First-principles data

r2SCAN+rVV10 predicts that a shorted capacitor of polar (Pca21) Hf0.5Zr0.5O2 (001) on Ti-ended TiN(111) and under Au(111) (8 cation planes thick, ordered alloy, rock-salt TiN and fcc Au strained to fit the film, abrupt single-domain model, polarization counted from cubic fluorite) (remark: not checked against measurements) has a lower principal strain of the bottom electrode to fit the film (positive if tensile) of 1.2 %, a higher principal strain of the bottom electrode to fit the film (positive if tensile) of 1.4 %, a lower principal strain of the top electrode to fit the film (positive if tensile) of 3.9 % and a higher principal strain of the top electrode to fit the film (positive if tensile) of 4.1 %.